DFT-r2SCAN predicts that a statistically disordered mixed crystal of MnPt$_{0.75}$Rh$_{0.25}$ (#123) has a mean atomic volume of 14 Å^3/atom.